DFT results

- 3C-carborundum, selenium on the carbon site (SeC), q = +1, 1 unpaired spin, defect density 1e20 cm⁻³, without phonon-carrier scattering: PBEsol (partly with r2SCAN force constants) + T-matrix and Boltzmann transport (remark: the same calculation in r2SCAN missed its lab check on dopants that give free carriers; the defect's scattering is probably a little low; leaves out scattering by the defect's spin or reorientation; may not be converged in the phonon mesh) lattice thermal conductivity at 300 K (free paths limited by boundaries to 20 nm) 28.8 W/(m K), lattice thermal conductivity at 300 K (free paths limited by boundaries to 100 nm) 60.9 W/(m K), lattice thermal conductivity at 300 K (free paths limited by boundaries to 1000 nm) 98.2 W/(m K)
- zinc blende gallium(III) phosphide, germanium on the phosphorus site (GeP), 1×10²⁰ cm⁻³ of defects in the -1 charge state, neglecting phonon-carrier scattering: r2SCAN + T-matrix and Boltzmann transport (remark: this method missed its lab check on dopants that give free carriers) lattice thermal conductivity at 300 K (with only the defect's mass change) 74.1 W/(m K)
- wurtzite AlN (P63mc), Si on Al's site, charge +1, no free-carrier scattering, averaged over directions: r2SCAN + T-matrix and Boltzmann transport (remark: this method missed its lab check on dopants that give free carriers; the defect's scattering is probably a little low) lattice thermal conductivity at 300 K (1e17 defects/cm³) 344 W/(m K), lattice thermal conductivity at 300 K (1e18 defects/cm³) 344 W/(m K), lattice thermal conductivity at 300 K (1e19 defects/cm³) 340 W/(m K), lattice thermal conductivity at 300 K (1e20 defects/cm³) 308 W/(m K), lattice thermal conductivity at 300 K (1e21 defects/cm³) 197 W/(m K)
- alpha-gallium(III) nitride, bromine on the nitrogen site (BrN), charge state +2, free-carrier scattering neglected, directionally averaged: r2SCAN + T-matrix and Boltzmann transport (remark: this method missed its lab check on dopants that give free carriers; the defect's scattering is probably a little low) lattice thermal conductivity at 300 K (1e17 defects/cm³) 240 W/(m K), lattice thermal conductivity at 300 K (1e18 defects/cm³) 233 W/(m K), lattice thermal conductivity at 300 K (1e19 defects/cm³) 190 W/(m K), lattice thermal conductivity at 300 K (1e20 defects/cm³) 98.0 W/(m K), lattice thermal conductivity at 300 K (1e21 defects/cm³) 37.8 W/(m K)
- wurtzite ZnO (P63mc), Si on Zn's site, charge +2, no free-carrier scattering, 1e20 defects/cm³, averaged over directions: PBEsol (partly with r2SCAN force constants) + T-matrix and Boltzmann transport (remark: the same calculation in r2SCAN missed its lab check on dopants that give free carriers; the defect's scattering is probably a little low) lattice thermal conductivity at 300 K (free paths limited by boundaries to 20 nm) 8.32 W/(m K), lattice thermal conductivity at 300 K (free paths limited by boundaries to 100 nm) 15.0 W/(m K), lattice thermal conductivity at 300 K (free paths limited by boundaries to 1000 nm) 24.4 W/(m K)
- rutile germanium oxide (P4_2/mnm, tetragonal), chlorine on the oxygen site (ClO), 1×10²⁰ cm⁻³ of defects in the +1 charge state, neglecting phonon-carrier scattering: r2SCAN + T-matrix and Boltzmann transport (remark: this method missed its lab check on dopants that give free carriers; the defect's scattering is probably a little low; rough, as an atom is too loosely held to be harmonic) lattice thermal conductivity at 300 K (perpendicular to c) 35.3 W/(m K), lattice thermal conductivity at 300 K (along c) 57.8 W/(m K)
- rutile stannic oxide (P4_2/mnm, tetragonal), iron interstitial (Fe_i), charge state +3, 5 unpaired electrons, free-carrier scattering neglected, defect concentration 1 × 10²⁰ cm⁻³, directionally averaged: r2SCAN + T-matrix and Boltzmann transport (remark: this method missed its lab check on dopants that give free carriers; the defect's scattering is probably a little low; leaves out scattering by the defect's spin or reorientation) lattice thermal conductivity at 300 K (free paths limited by boundaries to 20 nm) 8.44 W/(m K), lattice thermal conductivity at 300 K (free paths limited by boundaries to 100 nm) 13.4 W/(m K), lattice thermal conductivity at 300 K (free paths limited by boundaries to 1000 nm) 19.7 W/(m K)
- diamond (carbon), lithium interstitial (Li_i), q = +1, without phonon-carrier scattering: r2SCAN + T-matrix and Boltzmann transport (remark: this method missed its lab check on dopants that give free carriers) lattice thermal conductivity at 300 K (1e17 defects/cm³) 2340 W/(m K), lattice thermal conductivity at 300 K (1e18 defects/cm³) 2300 W/(m K), lattice thermal conductivity at 300 K (1e19 defects/cm³) 2050 W/(m K), lattice thermal conductivity at 300 K (1e20 defects/cm³) 1300 W/(m K), lattice thermal conductivity at 300 K (1e21 defects/cm³) 653 W/(m K)
- ZnInGaO4 (R3m), Be on Ga's site, ordered model, charge -1, no free-carrier scattering, averaged over directions: PBEsol (partly with r2SCAN force constants) + T-matrix and Boltzmann transport (remark: the same calculation in r2SCAN missed its lab check on dopants that give free carriers; the defect's scattering is probably a little low; the real, disordered material conducts heat much less well) lattice thermal conductivity at 300 K (1e17 defects/cm³) 23.2 W/(m K), lattice thermal conductivity at 300 K (1e18 defects/cm³) 23.2 W/(m K), lattice thermal conductivity at 300 K (1e19 defects/cm³) 22.7 W/(m K), lattice thermal conductivity at 300 K (1e20 defects/cm³) 19.8 W/(m K), lattice thermal conductivity at 300 K (1e21 defects/cm³) 12.1 W/(m K)
- alpha-germanium, phosphorus interstitial (P_i), 1×10²⁰ cm⁻³ of defects in the +1 charge state, neglecting phonon-carrier scattering: r2SCAN + T-matrix and Boltzmann transport (remark: this method missed its lab check on dopants that give free carriers) lattice thermal conductivity at 300 K (with only the defect's force-constant change, as if it had no mass) 21.1 W/(m K)
- zinc blende gallium(III) arsenide (F-43m, cubic), oxygen on the arsenic site (OAs), neutral defect with 1 unpaired electron, oxygen relaxed off-center: r2SCAN + T-matrix and Boltzmann transport (remark: this method missed its lab check; leaves out scattering by the defect's spin or reorientation) lattice thermal conductivity at 300 K (1e17 defects/cm³) 42.5 W/(m K), lattice thermal conductivity at 300 K (1e18 defects/cm³) 41.7 W/(m K), lattice thermal conductivity at 300 K (1e19 defects/cm³) 36.1 W/(m K), lattice thermal conductivity at 300 K (1e20 defects/cm³) 20.6 W/(m K), lattice thermal conductivity at 300 K (1e21 defects/cm³) 7.78 W/(m K)
- BN (F-43m), Cu on B's site, charge -2, no free-carrier scattering, 1e20 defects/cm³: PBEsol (partly with r2SCAN force constants) + T-matrix and Boltzmann transport (remark: the same calculation in r2SCAN missed its lab check on dopants that give free carriers; from a small supercell, whose images affect the defect strongly) lattice thermal conductivity at 300 K (with only the defect's mass change) 376 W/(m K)
- zinc blende aluminium arsenide, iron interstitial (Fe_i), neutral charge state, spin magnetic moment 2 μB: r2SCAN + T-matrix and Boltzmann transport (remark: this method missed its lab check; leaves out scattering by the defect's spin or reorientation) lattice thermal conductivity at 300 K (1e17 defects/cm³) 100 W/(m K), lattice thermal conductivity at 300 K (1e18 defects/cm³) 99.0 W/(m K), lattice thermal conductivity at 300 K (1e19 defects/cm³) 87.9 W/(m K), lattice thermal conductivity at 300 K (1e20 defects/cm³) 50.4 W/(m K), lattice thermal conductivity at 300 K (1e21 defects/cm³) 19.1 W/(m K)
- bromellite (beryllia), hafnium on the beryllium site (HfBe), charge state +2, free-carrier scattering neglected, directionally averaged: HSE06 (partly with r2SCAN force constants) + T-matrix and Boltzmann transport (remark: the same calculation in r2SCAN missed its lab check on dopants that give free carriers; the defect's scattering is probably a little low; rough, as a distortion around the defect is nearly unstable) lattice thermal conductivity at 300 K (1e17 defects/cm³) 380 W/(m K), lattice thermal conductivity at 300 K (1e18 defects/cm³) 366 W/(m K), lattice thermal conductivity at 300 K (1e19 defects/cm³) 298 W/(m K), lattice thermal conductivity at 300 K (1e20 defects/cm³) 127 W/(m K), lattice thermal conductivity at 300 K (1e21 defects/cm³) 24.7 W/(m K)
- alpha-aluminium oxide (R-3c, rhombohedral), carbon on the oxygen site (CO), q = -1, 1 unpaired spin, defect density 1e20 cm⁻³, without phonon-carrier scattering: PBEsol (partly with r2SCAN force constants) + T-matrix and Boltzmann transport (remark: the same calculation in r2SCAN missed its lab check on dopants that give free carriers; the defect's scattering is probably a little low; leaves out scattering by the defect's spin or reorientation) lattice thermal conductivity at 300 K (perpendicular to c) 33.7 W/(m K), lattice thermal conductivity at 300 K (along c) 34.5 W/(m K)
- β-trisilicon tetranitride, tin on the silicon site (SnSi), neutral defects, 1 × 10²⁰ cm⁻³, directionally averaged: r2SCAN + T-matrix and Boltzmann transport (remark: this method missed its lab check; may not be converged in the phonon mesh; this method makes the pure crystal's conductivity far too high) lattice thermal conductivity at 300 K (free paths limited by boundaries to 20 nm) 17.0 W/(m K), lattice thermal conductivity at 300 K (free paths limited by boundaries to 100 nm) 29.8 W/(m K), lattice thermal conductivity at 300 K (free paths limited by boundaries to 1000 nm) 44.3 W/(m K)
- bixbyite indium sesquioxide, rhodium on the indium site (RhIn), In position of site symmetry S6, charge state 0: PBEsol (partly with r2SCAN force constants) + T-matrix and Boltzmann transport (remark: the same calculation in r2SCAN missed its lab check) lattice thermal conductivity at 300 K (1e17 defects/cm³) 12.8 W/(m K), lattice thermal conductivity at 300 K (1e18 defects/cm³) 12.8 W/(m K), lattice thermal conductivity at 300 K (1e19 defects/cm³) 12.7 W/(m K), lattice thermal conductivity at 300 K (1e20 defects/cm³) 12.3 W/(m K), lattice thermal conductivity at 300 K (1e21 defects/cm³) 9.91 W/(m K)
- beta-Ga2O3 (C2/m), Ni on Ga's site, octahedral Ga site, charge -1, 2 unpaired electrons, no free-carrier scattering, averaged over directions: PBEsol (partly with r2SCAN force constants) + T-matrix and Boltzmann transport (remark: the same calculation in r2SCAN missed its lab check on dopants that give free carriers; the defect's scattering is probably a little low; leaves out scattering by the defect's spin or reorientation) lattice thermal conductivity at 300 K (1e17 defects/cm³) 17.0 W/(m K), lattice thermal conductivity at 300 K (1e18 defects/cm³) 17.0 W/(m K), lattice thermal conductivity at 300 K (1e19 defects/cm³) 16.9 W/(m K), lattice thermal conductivity at 300 K (1e20 defects/cm³) 16.4 W/(m K), lattice thermal conductivity at 300 K (1e21 defects/cm³) 13.6 W/(m K)
- monoclinic hafnium dioxide, scandium on the hafnium site (ScHf), -1 charge state, 1 × 10²⁰ defects per cm³, excluding scattering by free carriers, isotropic average: PBEsol (partly with r2SCAN force constants) + T-matrix and Boltzmann transport (remark: the same calculation in r2SCAN missed its lab check on dopants that give free carriers; the host's anharmonic force constants fit less well than usual) lattice thermal conductivity at 300 K (with only the defect's mass change) 12.4 W/(m K)